DFT results

Task: estimate the r2SCAN+rVV10 result for NaCsAsCl₆ [P312, trigonal].
Answer: magnitude of e²qQ/h at the Na site 1.07 MHz, max. NQR freq. (Na) 0.537 MHz, electric field gradient (EFG) V_zz at arsenic nuclei -0.072 ×10²¹ V/m², asymmetry parameter of the electric field gradient at As 0.00, magnitude of e²qQ/h at the As site 0.540 MHz and max. NQR freq. (As) 0.270 MHz

Task: estimate the r²SCAN result for intermetallic IrCu₄Zn₄ [I4/mmm, tetragonal].
Answer: magnitude of e²qQ/h at the Zn site 8.12 MHz and max. NQR freq. (Zn) 2.16 MHz

Q: What does r²SCAN give for LaTiGe₃ (lanthanum titanium germanide) [P6₃/mmc, hexagonal]?
A: The magnitude of e²qQ/h at the Ti site is 14.7 MHz, the max. NQR freq. (Ti) is 3.15 MHz, the electric field gradient (EFG) V_zz at germanium nuclei is -3.70 ×10²¹ V/m², the asymmetry parameter of the electric field gradient at Ge is 0.31, the magnitude of e²qQ/h at the Ge site is 17.5 MHz and the max. NQR freq. (Ge) is 2.90 MHz.

Q: What does r²SCAN give for AgCeNSe [P4/nmm, tetragonal]?
A: The magnitude of e²qQ/h at the N site is 0.221 MHz, the max. NQR freq. (N) is 0.165 MHz, the electric field gradient (EFG) V_zz at selenium nuclei is 12.0 ×10²¹ V/m² and the asymmetry parameter of the electric field gradient at Se is 0.00.

Q: What does r2SCAN+rVV10 give for Na₂Cu(C₅O₅)₂·6H₂O [P1̄, triclinic]?
A: The magnitude of e²qQ/h at the Cu site is 81.3 MHz and the max. NQR freq. (Cu) is 40.7 MHz.

Task: estimate the r²SCAN result for intermetallic LaIrZn [Pnma, orthorhombic].
Answer: magnitude of e²qQ/h at the Zn site 5.72 MHz and max. NQR freq. (Zn) 1.51 MHz

Task: estimate the r2SCAN+rVV10 result for KBaYBr₆ (potassium barium yttrium bromide) [P3̄1c, trigonal].
Answer: magnitude of e²qQ/h at the Ba site 30.6 MHz, max. NQR freq. (Ba) 15.3 MHz, electric field gradient (EFG) V_zz at yttrium nuclei 0.38 ×10²¹ V/m², asymmetry parameter of the electric field gradient at Y 0.00, electric field gradient (EFG) V_zz at bromine nuclei 8.00 ×10²¹ V/m² and asymmetry parameter of the electric field gradient at Br 0.96

Task: estimate the r²SCAN result for Ba₂Sc₂Sn₂O (barium scandium tin oxide) [I4/mmm, tetragonal].
Answer: magnitude of e²qQ/h at the Sc site 2.53 MHz, max. NQR freq. (Sc) 0.502 MHz, electric field gradient (EFG) V_zz at tin nuclei 1.17 ×10²¹ V/m², asymmetry parameter of the electric field gradient at Sn 0.00, electric field gradient (EFG) V_zz at oxygen nuclei -1.57 ×10²¹ V/m² and asymmetry parameter of the electric field gradient at O 0.00

Q: What does r2SCAN+rVV10 give for C₁₂H₁₆Cl₂CuN₄O₈ [P1̄, triclinic]?
A: The magnitude of e²qQ/h at the Cl site is 1.02 MHz and the max. NQR freq. (Cl) is 0.546 MHz.

Task: estimate the r²SCAN result for NiCr₂S₄ (nickel chromium sulfide) [C2/m, monoclinic].
Answer: magnitude of e²qQ/h at the Cr site 4.31 MHz and max. NQR freq. (Cr) 2.17 MHz

Task: estimate the r²SCAN result for Pt6InBi [P4/mmm].
Answer: magnitude of e²qQ/h at the Bi site 53.7 MHz and max. NQR freq. (Bi) 8.95 MHz

Q: What does r²SCAN give for Ca₂TiO₄ (calcium titanium oxide) [Fddd, orthorhombic]?
A: The magnitude of e²qQ/h at the Ti site is 35.6 MHz, the max. NQR freq. (Ti) is 7.06 MHz, the electric field gradient (EFG) V_zz at oxygen nuclei is 1.86 ×10²¹ V/m², the asymmetry parameter of the electric field gradient at O is 0.74, the magnitude of e²qQ/h at the O site is 1.15 MHz and the max. NQR freq. (O) is 0.319 MHz.

Q: What does r²SCAN give for AmCs₂O₂F₄ [C2/m, monoclinic]?
A: The magnitude of e²qQ/h at the O site is 2.67 MHz, the max. NQR freq. (O) is 0.795 MHz, the electric field gradient (EFG) V_zz at fluorine nuclei is 5.06 ×10²¹ V/m² and the asymmetry parameter of the electric field gradient at F is 0.63.

Q: What does r²SCAN give for BaAu₄Ge₂ (barium gold germanide) [C2/m, monoclinic]?
A: The magnitude of e²qQ/h at the Ge site is 38.8 MHz and the max. NQR freq. (Ge) is 6.46 MHz.

Q: What does r2SCAN+U give for KMgCrF₆ (potassium magnesium chromium fluoride) [P3̄1c, trigonal]?
A: The magnitude of e²qQ/h at the Mg site is 2.87 MHz, the max. NQR freq. (Mg) is 0.860 MHz, the electric field gradient (EFG) V_zz at chromium nuclei is 0.75 ×10²¹ V/m², the asymmetry parameter of the electric field gradient at Cr is 0.00, the magnitude of e²qQ/h at the Cr site is 2.72 MHz and the max. NQR freq. (Cr) is 1.36 MHz.

Q: What does r²SCAN give for Ni₃CrSe₄ (nickel chromium selenide) [P4̄3m, cubic]?
A: The magnitude of e²qQ/h at the Cr site is 1.56 MHz, the max. NQR freq. (Cr) is 0.782 MHz, the electric field gradient (EFG) V_zz at selenium nuclei is -6.74 ×10²¹ V/m² and the asymmetry parameter of the electric field gradient at Se is 0.12.

Task: estimate the r²SCAN result for Pd₂Ni₆LaCaB₂ [P6/mmm, hexagonal].
Answer: magnitude of e²qQ/h at the B site 0.512 MHz and max. NQR freq. (B) 0.256 MHz

Task: estimate the r²SCAN result for Th3Co3Sb4 [I-43d].
Answer: magnitude of e²qQ/h at the Co site 15.4 MHz, max. NQR freq. (Co) 3.29 MHz, electric field gradient (EFG) V_zz at antimony nuclei -6.51 ×10²¹ V/m², asymmetry parameter of the electric field gradient at Sb 0.00, magnitude of e²qQ/h at the Sb site 85.5 MHz and max. NQR freq. (Sb) 25.7 MHz

Q: What does r²SCAN give for Y₃As₂S [Immm, orthorhombic]?
A: The magnitude of e²qQ/h at the S site is 1.18 MHz and the max. NQR freq. (S) is 0.596 MHz.

Q: What does r²SCAN give for ScMgIr [P-62m]?
A: The magnitude of e²qQ/h at the Mg site is 4.37 MHz and the max. NQR freq. (Mg) is 1.31 MHz.

Q: What does r²SCAN give for SrCuVSe₃ (strontium copper vanadium selenide) [P2₁/m, monoclinic]?
A: The magnitude of e²qQ/h at the Cu site is 9.56 MHz, the max. NQR freq. (Cu) is 5.50 MHz, the electric field gradient (EFG) V_zz at vanadium nuclei is -3.05 ×10²¹ V/m², the asymmetry parameter of the electric field gradient at V is 0.53, the magnitude of e²qQ/h at the V site is 3.83 MHz and the max. NQR freq. (V) is 0.797 MHz.

Q: What does r²SCAN give for intermetallic Y₂NiPdGa₄ [Amm2, orthorhombic]?
A: The magnitude of e²qQ/h at the Pd site is 63.5 MHz and the max. NQR freq. (Pd) is 17.5 MHz.

Q: What does r²SCAN give for Sc4CoCu2 [Cmmm]?
A: The magnitude of e²qQ/h at the Cu site is 9.19 MHz and the max. NQR freq. (Cu) is 4.71 MHz.

Q: What does r2SCAN+rVV10 give for URb₂O₂I₄ [C2/m, monoclinic]?
A: The magnitude of e²qQ/h at the I site is 264 MHz and the max. NQR freq. (I) is 70.2 MHz.

Task: estimate the r²SCAN result for Nb2Ru5Ge [Pbam].
Answer: magnitude of e²qQ/h at the Ge site 27.5 MHz and max. NQR freq. (Ge) 4.28 MHz

Task: estimate the r2SCAN+rVV10 result for CsPaPt₂Sb₂ (cesium protactinium platinum antimonide) [P3̄m1, trigonal].
Answer: magnitude of e²qQ/h at the Sb site 150 MHz and max. NQR freq. (Sb) 45.1 MHz

Task: estimate the r2SCAN+rVV10 result for C₁₀H₈Br₂N₂Pd [C2/c, monoclinic].
Answer: magnitude of e²qQ/h at the Br site 310 MHz and max. NQR freq. (Br) 155 MHz

Q: What does r²SCAN give for intermetallic Mg₂Cu₃In [P6₃/mmc, hexagonal]?
A: The magnitude of e²qQ/h at the Cu site is 20.1 MHz, the max. NQR freq. (Cu) is 10.3 MHz, the electric field gradient (EFG) V_zz at indium nuclei is -7.66 ×10²¹ V/m², the asymmetry parameter of the electric field gradient at In is 0.00, the magnitude of e²qQ/h at the In site is 143 MHz and the max. NQR freq. (In) is 23.8 MHz.

Q: What does r²SCAN give for La2InSn [Imma]?
A: The magnitude of e²qQ/h at the In site is 275 MHz, the max. NQR freq. (In) is 43.9 MHz, the electric field gradient (EFG) V_zz at tin nuclei is -14.4 ×10²¹ V/m² and the asymmetry parameter of the electric field gradient at Sn is 0.50.

Task: estimate the r²SCAN result for intermetallic TaMoPt₆ [Pmm2, orthorhombic].
Answer: magnitude of e²qQ/h at the Mo site 1.24 MHz and max. NQR freq. (Mo) 0.342 MHz

Task: estimate the r²SCAN result for Eu₂CoAl₄Ge₂ (europium cobalt aluminum germanide) [I4/mmm, tetragonal].
Answer: magnitude of e²qQ/h at the Co site 4.32 MHz, max. NQR freq. (Co) 0.926 MHz, electric field gradient (EFG) V_zz at aluminum nuclei 3.32 ×10²¹ V/m², asymmetry parameter of the electric field gradient at Al 0.67, magnitude of e²qQ/h at the Al site 11.8 MHz and max. NQR freq. (Al) 3.29 MHz

Task: estimate the r²SCAN result for MgHf₄GaC₂ (magnesium hafnium gallium carbide) [P6̄m2, hexagonal].
Answer: magnitude of e²qQ/h at the Ga site 70.8 MHz, max. NQR freq. (Ga) 35.4 MHz, electric field gradient (EFG) V_zz at carbon nuclei 0.27 ×10²¹ V/m² and asymmetry parameter of the electric field gradient at C 0.00